- baddeleyite (zirconia), F$_{O}$-Ti$_{Zr}$ pair, charge 0, spin 1/2, on the O site with 3 Zr at a mean 2.09 Å, about C1 symmetry, nucleus: Zr with 7 O at 2.07 to 2.26 Å, 3.41 Å from the atom with the most spin: DD-PBE0 on HSE06 geometries (remark: hardly checked against measurements for such a metal; the isotropic part lacks core polarization) ⁹¹Zr anisotropic hyperfine coupling constant b (A∥ = a + 2b) 0.23 MHz